Calculated properties

ZrSSe on HfSe2 with the Se plane at the interface (Se-Zr-S upward), AbC BcA stacking, site order bottom to top, uppercase = anion, coherently strained layers | optB86b-vdW (remark: not checked against measurements) | valence band maximum relative to the vacuum above: -5.574 eV | conduction band minimum relative to the vacuum above: -5.321 eV
GaAs in F-43m, Sn substituting for Ga at the As core of a 90° Shockley partial, Burgers vector 1/6⟨112⟩, line along ⟨110⟩, glide plane (111), core structure: glide set, with the double-period reconstruction, one defect per 16.0 Å of line | r²SCAN (remark: this method missed its lab check in Si; includes the potential of a charged line, which depends on the cell) | binding energy to the dislocation (positive if they attract, Fermi level at mid-gap, charge -1 at the core and +1 in the bulk): 0.18 eV | binding energy to the dislocation (positive if they attract, charge +1): -0.07 eV
amorphous InZnO_x (In/Zn = 2/1), O atom (neighbours Zn at 1.97 Å (which has 4 O), Zn at 2.02 Å (5 O), In at 2.13 Å (6 O), In at 2.17 Å (6 O)), quenched sample no. 5, free of defects | LAK ΔSCF on r²SCAN geometries (remark: not checked against measurements; a learned potential made the glass) | core-level O 1s binding-energy shift (relative to its element's mean in the defect-free film): 0.21 eV
amorphous TiSi2O6 network, one NH3 molecule, at one cell's bottleneck, in a ring of 1 Ti, 7 Si and 8 O atoms, centred 1.71 Å from the nearest atom of the undisturbed glass, closest contact H to O 1.98 Å | r²SCAN+rVV10 (remark: a learned potential made the glass; a lower path may be missing) | length of the hop over the barrier: 4.1 Å | largest net move of an atom of the glass in the hop over the barrier: 1.2 Å | barrier of that single hop from its shallower side (at coarser settings): 0.65 eV | barrier of that single hop from its deeper side (at coarser settings): 1.64 eV
the reaction cyclo[C(CH3)(O)CHCHCHCH]* → (MeCp)* + O* on Pt(111) | harmonic transition-state theory on rev-vdW-DF2 (remark: this method missed its lab check on barriers) | log10 of the forward rate constant in s⁻¹ (200 °C): 3.5 | log10 of the forward rate constant in s⁻¹ (300 °C): 5.3 | log10 of the forward rate constant in s⁻¹ (400 °C): 6.5 | log10 of the backward rate constant in s⁻¹ (300 °C, per site at unit coverages): 3.2
HfO2 in Pca21, Sc-Sr pair (Sc_Hf–Sr_Hf), ground-state structure at each charge state q | DD-r²SCAN (remark: the pair may not be bound; not checked against measurements) | relaxation volume (charge -3, Fermi level at the valence band top): 16.7 Å³ | relaxation volume (charge -3, Fermi level at the conduction band bottom): 11.3 Å³ | slope of the formation energy with tensile biaxial strain in the (001) plane (charge -3, Fermi level at the valence band top): -312 meV/% | slope of the formation energy with tensile strain under uniaxial stress along [100] (charge -3, Fermi level at the valence band top): -28 meV/%
SrO-terminated tetragonal SrTiO3(001), hydroxylated and reconstructed, with bridging OH (two Sr each) and lattice OH, plus 1.7 adsorbed HCl per nm², reaction HCl(g) → HCl(surface, split or whole), simulation cell with a 1.21 nm² cross-section parallel to the surface | (RPA+rSE)@PBEsol//r²SCAN+rVV10 (remark: not checked against measurements; a rebuilt layer, which a real surface needn't reach; rSE may overbind here) | mean reaction energy (from zero up to this coverage): -1.89 eV
beta-Ga2O3 in C2/m, Ca on Ga's site next to a vacancy of Ga, on the Ga site with 4 O neighbours at a mean 1.84 Å and the Ga site with 4 O neighbours at a mean 1.84 Å, net spin 4 μB at charge +2 and 3 μB at charge +1, in a metastable form at charge +1 | HISS (remark: it has rearranged away from the named sites; one charge is never the lowest (negative U); the same atoms are lower as another defect; the spin is unsure; this method missed its lab check) | transition level above valence band (+2/+1): 1.42 eV | transition level below conduction band (+2/+1): 3.97 eV
reaction Cu(hfac)(cod)* → Cu(cod)* + hfac* on Al/Cu-terminated θ-CuAl2(101), cod: 1,5-cyclooctadiene, hfac: hexafluoroacetylacetonate | harmonic transition-state theory on r²SCAN+rVV10//rev-vdW-DF2 (remark: the same calculation in rev-vdW-DF2 missed its lab check on barriers; the surface itself rearranges; it probably has a faster way to split) | log10 of the backward rate constant in s⁻¹ (300 °C, per site at unit coverages): 4.7
Nb diffusion along the Σ3 (111)[1-10] symmetric tilt grain boundary in bcc Mo | RPBE (remark: the same calculation in r2SCAN missed its lab check) | segregation energy from its most stable site in bulk Mo (negative if bound): -0.04 eV
Si0.5Ge0.5(100)-(2×1) with one F per dimer atom, etch step F2(g) → F (on a further Si and a further Ge) + F (on the site's own Ge), with the surface's Si-Ge parted (the first reaction of F2 near the Ge-Ge back bond of (*Ge)GeF3; once the site has reacted with 2 F2), simulation cell with a 1.22 nm² cross-section parallel to the surface | r²SCAN+rVV10 (remark: one random arrangement of the alloy) | zero-point correction to the adsorption energy before reaction: 0.02 eV | zero-point correction to the reaction energy (from the separated reactants to the product): 0.05 eV
amorphous Ga-Zn oxide (Ga:Zn = 1:5), Zn atom (neighbours O at 1.86, 1.93, 1.97 and 2.11 Å; nearest metal Zn at 2.58 Å; 2.84 Å from the defect) at interstitial H (charge +1; as a hydroxyl; nearest metals Zn at 2.4 Å, Ga at 2.5 Å, Zn at 2.6 Å, Zn at 2.6 Å and Zn at 2.8 Å) | LAK on r²SCAN geometries (remark: such values missed their lab check; a learned potential made the glass; includes a lasting rearrangement of the glass; the sign means little, as η is near 1) | quadrupole coupling C_Q of ⁶⁷Zn: 23.4 MHz | field-gradient asymmetry η: 0.87
gaseous S(OtBu)2, name: bis(tert-butoxo)sulfur | G0W0@ωB97X-D3(BJ)//ωB97X-D3(BJ) (remark: not checked against measurements) | binding energy of occupied level 18 (counted from the highest, with levels of like energy grouped): 21.4 eV | binding energy of occupied level 19 (counted from the highest, with levels of like energy grouped): 22.5 eV | binding energy of occupied level 20 (counted from the highest, with levels of like energy grouped): 25.2 eV | binding energy of occupied level 21 (counted from the highest, with levels of like energy grouped): 25.5 eV | binding energy of occupied level 22 (counted from the highest, with levels of like energy grouped): 31.0 eV | binding energy of occupied level 23 (counted from the highest, with levels of like energy grouped): 32.2 eV
otherwise Cl-covered Ge(001)-2×1, reaction SiHCl3(g) → SiCl3* + H* (dissociative adsorption) at the two atoms of one dimer (bare Ge and bare Ge), 2.56 nm² cell | transition-state theory on r²SCAN+rVV10 (remark: this method missed its lab check on barriers) | log10 of the rate of crossing the barrier in s⁻¹ (from the gas at 1 Torr, per free site, 300 °C): -2.1 | log10 of the rate of crossing the barrier in s⁻¹ (from the gas at 1 Torr, per free site, 400 °C): -1.6 | log10 of the rate of crossing the barrier in s⁻¹ (from the gas at 1 Torr, per free site, 500 °C): -1.3 | log10 of the rate constant of crossing the barrier in s⁻¹ (from the adsorbed state, 300 °C): 3.8 | log10 of the rate constant of crossing the barrier in s⁻¹ (from the adsorbed state, 400 °C): 5.0 | log10 of the rate constant of crossing the barrier in s⁻¹ (from the adsorbed state, 500 °C): 6.0
hydrogenated amorphous silicon carbide (SiC:H) with 42% H (modelled as Si40C44H60), reaction Si-H + HBr → Si-Br + H2 of one molecule with one Si-H bond, at one 1.49 Å bond picked for a low product, with the attacked Si bonded to 1 H and 3 C, and the leaving H to 1 Si | PBE0-D3(BJ) on r²SCAN+rVV10 geometries (remark: barely checked against measurements; the glass is a bond-switching model; probably about 0.2 eV too low, to judge by coupled cluster on molecules) | transition-state energy (relative to the free gas and the empty glass): 0.59 eV | activation barrier (from the molecule's lowest state beside the bond): 0.47 eV
Ti5Si3 in P63/mcm, Fe on Si's site, rich limits set by the pure elements or spontaneous vacancies, ignoring other compounds | RPBE on r²SCAN geometries (remark: not checked against measurements) | solution energy (Ti-rich, Fe from bulk Fe): 0.19 eV | solution energy (Si-rich, Fe from bulk Fe): 2.19 eV